{"compound": "SnPb4Se5S", "space_group": "C2/m", "method": "r²SCAN", "remark": "doubtful: the cell and its end members may not have kept one structure", "mixing enthalpy with respect to C2/m Sn5Se5S and C2/m Pb5Se5S [meV/atom]": -14.01}